Calculated properties

tetragonal Tl₂CdGeTe₄ (I-42m) by HSEsol → formation energy per atom -0.3 eV/atom
AuInTe2 (Ibam) by r2SCAN+rVV10 → net magnetization 0.0 μB/atom
cubic yttrium nickel manganese oxide YNi₄Mn₃O₁₂ (Im-3) by r2SCAN meta-GGA (remark: the magnetic order is undecided) → net magnetization 0.4 μB/atom
rhombohedral lithium nickel iron oxide LiNi₃Fe₂O₈ (R-3m) by r2SCAN meta-GGA → formation energy per atom -1.4 eV/atom
tetragonal intermetallic VCrNiAl₇ (I4/mmm), treated as non-magnetic by r2SCAN meta-GGA → theoretical density 4.24 g/cm^3, E_coh 4.07 eV/atom, electronic density of states at the Fermi level N(E_F) 0.334 per eV per atom
tetragonal europium rhodium phosphide EuRh₂P₂ (I4/mmm) by r2SCAN meta-GGA → compression modulus 145 GPa
tetragonal cesium copper fluoride CsCuF₄ (I4/mcm) by DFT (PBE) → volume per atom 22 Å3/atom
Ba2LaBiO6 (Fm-3m) by r2SCANh → theoretical bandgap 3.8 eV; vs measured: Ba2LaBiO6 (monoclinic double perovskite, C2/m): optical gap 1.77 eV (powder, diffuse reflectance)
cubic rubidium cobalt fluoride RbCoF₃ (Pm-3m) by spin-polarised G0W0 from HSE06 (with PBE+U's spin-orbit coupling added) → exchange splitting of the conduction band minimum from G0W0 on top of HSE06 including spin-orbit coupling 0.00 eV, fundamental gap from one-shot GW on top of HSE06 including spin–orbit effects 7.83 eV, offset of the lowest unoccupied d level above the conduction band edge from HSE06-based G₀W₀ including spin-orbit coupling 0.17 eV
Cu2MnO4 (Fd-3m) by r2SCAN meta-GGA → formation energy per atom -1.2 eV/atom
Cr2PoO6 (C2/c) by r2SCAN+rVV10 → theoretical density 6.72 g/cm^3, decomposition energy ΔE_d (compound minus competing phases) 78 meV/atom, E_coh 4.81 eV/atom
Y2Te3 (R-3m) by r2SCAN+rVV10 → formation energy per atom -1.6 eV/atom
Ba2(O2)F2 (I4/mmm) by r2SCAN meta-GGA → net magnetization 0.0 μB/atom
cubic intermetallic TlPb₃ (Pm-3m) by r2SCAN meta-GGA → formation energy per atom 0.0 eV/atom
tetragonal cesium tungsten chloride Cs₂WCl₆ (I4/mmm) by a test of r2SCAN+rVV10's magnetic order (no splitting calculated) → mean AM spin splitting at the HSE06 level 0.000 eV
trigonal nickel manganese oxide Ni₂MnO₆ (P-31m) by r2SCAN+rVV10 → formation energy per atom -1.3 eV/atom